1. 4H-SiC (P6_3mc), As-Cl pair (As_Si–Cl_C), 4H polytype, charge +1, spin 1/2, on the hexagonal site of C and the hexagonal site of Si, about Cs symmetry, nucleus: Si with 3 C at 1.83 Å and 1 Cl at 2.45 Å, with the most spin: PBEsol on HSE06 geometries net spin on the atom (in its Voronoi cell) 0.235 electrons
2. zinc-blende GaAs (F-43m), Cu on Ga's site next to Si on Ga's site, charge -1, Cs symmetry, atom: the defect's Si, with 4 As as neighbours: r2SCAN meta-GGA on-site force constant (stiffest axis, with all other atoms held) 12.6 eV/Å², on-site force constant (middle axis, with all other atoms held) 11.4 eV/Å², on-site force constant (softest axis, with all other atoms held) 11.3 eV/Å²
3. the gas-phase protolysis SnHCl3 + H2 → SnH2Cl2 + HCl: transition-state theory with Eckart tunneling on ωB97M-V//ωB97X-D3(BJ) (remark: this method missed its lab check on rates) log10 of the reaction probability per collision (100 °C, high-pressure limit) -28.8, log10 of the reaction probability per collision (200 °C, high-pressure limit) -23.4, log10 of the reaction probability per collision (300 °C, high-pressure limit) -19.8, log10 of the reaction probability per collision (400 °C, high-pressure limit) -17.2
4. gas-phase ion-pair formation e⁻ + TeH(NEt2) → Te(NEt2)⁺ + H⁻ + e⁻: CCSD(T)//ωB97X-D3(BJ) (remark: not checked against measurements; a ground state's spin is unsure) thermochemical threshold energy at 0 K 8.98 eV
5. zinc-blende SiGe, Zn dopant on a Si site (Zn_Si), atomically ordered alloy, net magnetization 1 μB/cell (q = -1), 0 μB/cell (q = -2): HSE06 + one-dimensional multiphonon theory (remark: other routes probably dominate; such values missed their lab check badly, and real capture can be far faster) direct multiphonon capture cross-section at 300 K (electron capture at charge -1) 2.7e-22 cm², direct multiphonon capture cross-section at 450 K (electron capture at charge -1) 1.1e-20 cm², direct multiphonon capture coefficient at 300 K (electron capture at charge -1) 5.5e-15 cm³/s, activation energy of the capture cross-section near 300 K (electron capture at charge -1) 0.26 eV
6. reaction SiClF* → SiF* + Cl* on Si-terminated ZrSi2(021) (axes c < a < b): optB88-vdW//rev-vdW-DF2 (remark: the same calculation in rev-vdW-DF2 missed its lab check; the barrier may be too low, as DFT didn't follow the whole path; the saddle is mainly another motion than the bond's breaking) activation barrier from the adsorbed reactant 0.30 eV
7. Ge(111), with one H on each top Ge atom, etch step (*Ge)SiH2(OH) + HF(g) → *GeH + SiH2F(OH)(g) (HF breaking the last Si-Ge back bond), 1.25 nm² cell: HSE06-D3(BJ)//r2SCAN+rVV10 (remark: not checked against measurements) adsorption energy before reaction (negative if bound) -0.40 eV, reaction energy (from the separated reactants to the separated products) -0.88 eV, reaction energy (from the separated reactants to the adsorbed products, before desorption) -1.13 eV, desorption energy of the gaseous product 0.25 eV
8. CdMg3Te4 (P-43m), Rh dopant on a Mg site (Rh_Mg), alloy with an ordered atomic arrangement: HSE06 hybrid DFT distance from the Rh atom to its nearest neighbour, Te (charge +1) 2.60 Å, displacement of the Rh atom from the lattice site (charge +1) 0.01 Å, distance from the Rh atom to its nearest neighbour, Te (charge -1) 2.68 Å, displacement of the Rh atom from the lattice site (charge -1) 0.28 Å
9. OsAl (Pm-3m), dissolved Fe, rich limits set by the pure elements or spontaneous vacancies, ignoring other compounds: optB86b-vdW on r2SCAN geometries (remark: the same calculation in r2SCAN missed its lab check; this route is in doubt) equilibrium activation energy of diffusion by Os vacancies, from its most stable site (Os-rich) 4.06 eV, equilibrium activation energy of diffusion by Os vacancies, from its most stable site (Al-rich) 3.22 eV
10. B-Nb2O5 (C2/c), Ce on Nb's site: r2SCAN meta-GGA unpaired electrons (charge +3) 0.0, unpaired electrons (charge +2) 1, unpaired electrons (charge -1) 0.0, unpaired electrons (charge -2) 1, local moment on the Ce atom (charge +2, in its PAW sphere) 0.00 μB, local moment on the Ce atom (charge -2, in its PAW sphere) 0.65 μB
11. bare a-InGaZnO4, etch step *GaF + HF(g) → *GaF-F + H (on 1 O), where F is shared with In (HF splitting its H-F bond; once the site has reacted with 1 HF), at a site with one Ga that starts bonded to O at 1.87, O at 1.89, O at 1.90, O at 1.94 and F at 2.20 Å, 1.16 nm² cell: r2SCAN+rVV10 (remark: one patch of a glass that a learned potential made; the reference surface relaxed to a lower form; the saddle covers only a later part of the step; charges from the smooth valence density) total Bader charge of the atoms that came from the gas (at the transition state) -0.09 e
12. (NH2 + H)/Si(100)-(2×1) (one pair per dimer, all NH2 on one side of the row), surface N atom (bonded to 2 H and Si, and to Ta of the adsorbate; donating an H bond to N; 0.1 Å below the adsorbate-free surface's top heavy atom) beside intact adsorbed TaCl5, adsorbed at an areal density of 0.85/nm²: r2SCAN+rVV10 shortest bond length N-H 1.02 Å, longest bond length N-H 1.04 Å, bond length N-Si 1.84 Å, bond length N-Ta (to the adsorbate) 2.27 Å, hydrogen-bond length from H to its acceptor (donated to N) 2.06 Å